Compound & System & Method & Remark & Segregation energy referenced to dopants in the middle of the film (negative when segregation is favored) [eV per Gd] \\
\hline
a free-standing (001) film of 6 cation layers cut from polar orthorhombic (Pca21) Hf0.5Zr0.5O2 & polar axis c, Hf and Zr in alternate planes, 1×2 cell, with 2 × (OH⁻ added on the positive face and H⁺ added on the negative face), doped with 2 Gd for Hf and 1 O vacancy per 53 Å² cell, dopants in the outermost cation layer at the polarization's negative face & r2SCAN+rVV10 & this method missed its lab check; the doped film is only metastable with the dopants in the middle & -0.603 \\
unsupported 6-cation-layer (100) slab cleaved from ferroelectric o-ZrO2 (Pca21) & polarization axis c, 1×2 in-plane supercell, no surface passivation, 2 Zr replaced by Gd plus 1 O vacancy per 51 Å², substitution one cation layer below the outermost & one-shot HSE06 on r2SCAN+rVV10 orbitals and geometries & the same calculation in r2SCAN+rVV10 missed its lab check; the doped film is only metastable; the doped film is only metastable with the dopants in the middle & -0.114 \\
unsupported 6-cation-layer (100) slab cleaved from ferroelectric o-HfO2 (Pca21) & polarization axis c, 1×2 in-plane supercell, no surface passivation, 2 Hf replaced by Gd plus 1 O vacancy per 51 Å², substitution one cation layer below the outermost & LDA on r2SCAN+rVV10 geometries & the same calculation in r2SCAN+rVV10 missed its lab check; the doped film is only metastable with the dopants in the middle & -0.246 \\